| Crystal | Case | Theory | Remark | Result |
|---|---|---|---|---|
| interstitial C at the asymmetric 48.9° Σ51 (1 $\bar{4}$ 0)/($\bar{1}$0 $\bar{2}$ 7) grain boundary in bcc Mo | site ranked 90 of 123 from the most stable by a learned potential, 0.81 solute atoms per nm² | r2SCAN + Landauer transport | this method missed its lab check on pure metals' clean boundaries | additional specific resistance due to the solute 0.020 fΩ m²; AR 1.04 fΩ m²; mean electron reflectance with the (1 $\bar{4}$ 0) grain as the incident side 56.8 %; mean electron reflectance with the ($\bar{1}$0 $\bar{2}$ 7) grain as the incident side 54.7 %; areal Landauer conductance 0.5368 ×10¹⁵ S/m² |
| hcp Ru (11$\bar{2}$2)[1$\bar{1}$00] symmetrical tilt grain boundary containing P | substituting for Ru, 4.23 solute atoms per nm² | PBEsol + Landauer transport | the same calculation in r2SCAN missed its lab check on pure metals' clean boundaries; may not be converged | additional specific resistance due to the solute 0.344 fΩ m²; AR 0.737 fΩ m²; mean electron reflection probability 55.2 %; areal Landauer conductance 0.7482 ×10¹⁵ S/m² |
| Si solute at the fcc Ir Σ7 (321)[$\bar{1}$11] STGB | substituting for Ir, 1.21 solute atoms per nm² | PBEsol with spin–orbit coupling + Landauer transport | the same calculation in r2SCAN missed its lab check on pure metals' clean boundaries; may not be converged | additional specific resistance due to the solute -0.036 fΩ m²; AR 0.707 fΩ m²; mean electron reflection probability 57.5 %; areal Landauer conductance 0.8130 ×10¹⁵ S/m² |
| Co at the Σ5 (310)[001] symmetric tilt grain boundary in fcc Cu | substituting for Cu, 4.95 solute atoms per nm² | PBEsol + Landauer transport | the same calculation in r2SCAN missed its lab check on pure metals' clean boundaries; the functionals differ widely on the added resistance; what a magnetic solute adds depends strongly on the functional | additional specific resistance due to the solute 0.31 fΩ m²; AR 0.462 fΩ m²; mean electron reflection probability 34.6 %; areal Landauer conductance 0.7502 ×10¹⁵ S/m² |
| H solute at the fcc Rh Σ7 (321)[$\bar{1}$11] STGB | interstitial, 3.7 solute atoms per nm² | LAK + Landauer transport | the same calculation in r2SCAN missed its lab check on pure metals' clean boundaries; may not be converged | additional specific resistance due to the solute -0.010 fΩ m²; AR 0.485 fΩ m²; mean electron reflection probability 53.0 %; areal Landauer conductance 1.093 ×10¹⁵ S/m² |
| RuAl (CsCl structure) Σ3 (112)[1$\bar{1}$0] STGB containing Sn substituted for Ru | 1.15 solute atoms per nm² | PBEsol + Landauer transport | the same calculation in r2SCAN missed its lab check on pure metals' clean boundaries; may not be converged | additional specific resistance due to the solute 0.233 fΩ m²; AR 0.855 fΩ m²; mean electron reflection probability 53.9 %; areal Landauer conductance 0.6296 ×10¹⁵ S/m² |
| S substituting for Ni at the Σ7 (321)[-111] symmetric tilt grain boundary in CsCl-type NiAl | 1.09 solute atoms per nm² | PBEsol + Landauer transport | the same calculation in r2SCAN missed its lab check on pure metals' clean boundaries; may not be converged | additional specific resistance due to the solute 0.233 fΩ m²; AR 0.943 fΩ m²; mean electron reflection probability 49.7 %; areal Landauer conductance 0.5271 ×10¹⁵ S/m² |